Computed values

CoCu [P63/mmc] | PBE | DOS within ~0.2 eV of EF: 0.985 states/eV per atom | mean Fermi velocity ⟨vF⟩: 3.224 10⁵ m/s | spin polarisation near the Fermi level: -65.12 % | maximum spin magnetic moment on a single atom: 1.570 μ_B
Ge5C3 [P3m1, No. 156] | optB86b-vdW | DOS within ~0.2 eV of EF: 0.336 states/eV per atom
ScAu2NiO4 [P-3m1, No. 164] | r2SCAN (remark: not the ground state) | DOS within ~0.2 eV of EF: 0.341 states/eV per atom | spin polarisation near the Fermi level: 80.99 % | maximum spin magnetic moment on a single atom: 1.227 μ_B
Pt2Pd4Ge2Si [Pm, No. 6] | PBE | DOS within ~0.2 eV of EF: 0.217 states/eV per atom
Sn4C3Ge [Amm2, No. 38] | MS2 | DOS within ~0.2 eV of EF: 0.103 states/eV per atom
HFeS2 [Cmcm], at 3 GPa | PBE (remark: doubtful) | DOS within ~0.2 eV of EF: 0.792 states/eV per atom
Ni3Cu3In2 [R-3m, No. 166] | LDA | DOS within ~0.2 eV of EF: 0.563 states/eV per atom
AlAg [Cmmm, No. 65] | PBEsol | DOS within ~0.2 eV of EF: 0.270 states/eV per atom | mean Fermi velocity ⟨vF⟩: 10.23 10⁵ m/s
rock-salt VN [Fm-3m, No. 225], on the lattice of TiN | r2SCAN | DOS within ~0.2 eV of EF: 0.987 states/eV per atom | mean Fermi velocity ⟨vF⟩: 2.888 10⁵ m/s | spin polarisation near the Fermi level: 70.93 % | maximum spin magnetic moment on a single atom: 1.457 μ_B
Sr2PbNbO6 [P4/mmm, No. 123] | LAK | DOS within ~0.2 eV of EF: 0.085 states/eV per atom
NaLaVO4 [I4mm, No. 107], +5.4% shear strain between [001] and [100] | LDA | DOS within ~0.2 eV of EF: 0.503 states/eV per atom | spin polarisation near the Fermi level: 83.40 % | maximum spin magnetic moment on a single atom: 0.646 μ_B
B1 InN, +0.8% biaxial strain in the (001) plane | PW91 (remark: doubtful) | DOS within ~0.2 eV of EF: 0.018 states/eV per atom
YNbMo4 [F-43m, No. 216] | TPSS | DOS within ~0.2 eV of EF: 0.546 states/eV per atom
Ni3Ga2Sn2 [Cm, No. 8], +2% uniaxial strain along [100], other dimensions held | PBE | DOS within ~0.2 eV of EF: 0.486 states/eV per atom | strain energy: 2.545 meV per atom | axial stress under uniaxial loading (tensile positive): 2.835 GPa
ReSTe [R3m, No. 160] | PBE+D3(BJ) | DOS within ~0.2 eV of EF: 0.749 states/eV per atom | mean Fermi velocity ⟨vF⟩: 3.207 10⁵ m/s
FePtNi6 [P4/mmm], +3% uniaxial strain along [110] | optB88-vdW | DOS within ~0.2 eV of EF: 1.303 states/eV per atom | spin polarisation near the Fermi level: -64.06 % | maximum spin magnetic moment on a single atom: 2.835 μ_B